Calculated properties

## ScAl7N8 [Pm, No. 6]
r2SCAN results
hydrostatic charge constant (d_h): 0.4 pC/N
highest piezoelectric charge constant in shear: 4.7 pC/N
largest squared coupling factor of the thickness-shear mode: 3.5 %
sensor FOM (clamped thin film): 8.6 GV/m

## LiVO3 [Cc, No. 9]
r2SCAN results
hydrostatic charge constant (d_h): 4.5 pC/N
highest piezoelectric charge constant in shear: 34.5 pC/N
largest squared coupling factor of the thickness-shear mode: 12.6 %
sensor FOM (clamped thin film): 9.3 GV/m